1. Sr2RhPtIn4 in Amm2: r2SCAN formation energy from the elements -0.70 eV/atom
2. Na2MnH9 in #189: r2SCAN formation energy from the elements -0.14 eV/atom
3. Ir2ZnIn2 in C2/c: r2SCAN formation energy from the elements -0.18 eV/atom
4. ordered BaIn0.5Al0.5 in #44: r2SCAN formation energy from the elements -0.36 eV/atom
5. CsPtCuH6 in #149: r2SCAN formation energy from the elements -0.21 eV/atom
6. NiRhB in #216: r2SCAN formation energy from the elements -0.28 eV/atom
7. Ti3Mo2Ga in #65: r2SCAN formation energy from the elements -0.28 eV/atom
8. CrNi3Sb4 in #164: r2SCAN formation energy from the elements -0.21 eV/atom
9. Tl2InP2S7 in C2/m: r2SCAN+rVV10 formation energy from the elements -0.51 eV/atom
10. KMnFe2Br8 in #1: r2SCAN+U+rVV10 formation energy from the elements -1.02 eV/atom
11. BiAlS3 in #40: r2SCAN+rVV10 formation energy from the elements -0.81 eV/atom
12. PtSbP in #14: r2SCAN formation energy from the elements -0.56 eV/atom
13. Y3Zn3Si2 in #63: r2SCAN formation energy from the elements -0.62 eV/atom
14. Sc3Pd2CuAl3 in #189: r2SCAN formation energy from the elements -0.76 eV/atom
15. Rb4BaU3O12 in #229: r2SCAN formation energy from the elements -3.00 eV/atom
16. C24H34Cl4N2O4Ti in #2: r2SCAN+rVV10 formation energy from the elements -0.34 eV/atom